Computed values

* gas-phase reaction MoOCl4 + cyclo[OSiH2OSiH2] → MoO(OSiH2OSiH2Cl)Cl3, second reactant: a molecular model of a siloxane ring of two Si; surface modeled: silica: ωB97X-D3(BJ) (remark: the new group bends back onto the metal, which a surface may not allow) reaction entropy ΔS_r (298 K, 1 bar) -149.8 J/(mol K), reaction zero-point energy change ΔE_ZPE 4.7 kJ/mol